First-principles data

compound & system & functional & remark & reactant adsorption energy (negative if bound) [eV] & net energy change from isolated reactants to isolated products [eV] & energy change on forming the adsorbed products from the separated reactants [eV] & desorption energy of the gas-phase product [eV] \\
\hline
Si(100)-(2×1), with one F on each dimer atom & etch step (*Si)2(*SiF)Si• + XeF2(g) → (*Si)2(*SiF)SiF + XeF(g) (the dangling bond taking F from XeF2), 1.18 nm² cell & HSE06-D3(BJ)//r2SCAN+rVV10 with a ωB97M-V cluster correction & not checked against measurements & -0.54 & -3.40 & -3.55 & 0.14 \\